Computed values

PbSiO4 [Cmmm]
functional: PET-OMAD-S (machine-learned potential)
volume: 11 Å³ per atom

Ir2Cd3 [P-3m1]
functional: PBEsol
volume: 19 Å³ per atom

MoV2N [C2/m]
functional: r2SCAN
volume: 12 Å³ per atom

CsRbK2Au2Sb2 [Pm], -0.5% biaxial strain parallel to (001)
functional: PBEsol
volume: 36 Å³ per atom

Y3As2Bi [P-3m1], -1.6% biaxial strain in the (0001) plane
functional: OFR2
volume: 26 Å³ per atom

Sc3InY2N6 [Pmmm]
functional: PBEsol
volume: 13 Å³ per atom

Ti3Mo2Si3C8 [P3m1]
functional: PET-OMAD-S (machine-learned potential)
volume: 12 Å³ per atom

Hf6NiGe2 [P-62m]
functional: PET-OMat-S (machine-learned potential)
volume: 19 Å³ per atom